Calculations on C4V3W (space group No. 25) (using the WMo3C4 cell parameters) with r2SCAN+SOC yield a density of states within about 0.2 eV of the Fermi energy of 0.935 states/eV per atom.